Calculated properties

- rhombohedral InGaO3 [R32]: HISS calculated band gap 4.46 eV [measured: InGaO3 (β-Ga2O3 type, C2/m): band gap = 3.3 eV (approximate)]